Computed values

Rb2SiAsP (space group Ima2) by HSE12s -> calculated bandgap energy 1.75 eV
Cs1 F5 Fr1 Mn1 (space group #47) by HSE06 -> ΔH_f -2.88 eV atom⁻¹
Mn1 Ni1 Sb2 (space group #164) by r2SCAN+SOC (remark: not the ground state) -> net magnetization 1.03 μB/atom
Mo1 Te8 Ti2 V1 (space group #25) by rev-vdW-DF2 -> density of states within about 0.4 eV of the Fermi energy 0.645 states/eV per atom, near-E_F spin polarization -7.12 %, maximum site-projected spin moment 0.606 μ_B